Formula  Case  Theory  Remark  Transition level above valence band of amorphous In2O3 (-1/-2) [eV]
interstitial O near the interface of amorphous HfO2 on amorphous In2O3  5.0 Å into the amorphous In2O3 from interface 2, bonded to 2 In + 1 O at charge +2, bonded to 3 In at charge -2  HISS  one site in one model; a metastable level in HSE06; includes a wider rearrangement of the stack; not converged with the cell's size; the same calculation in HSE06 missed its lab check  1.92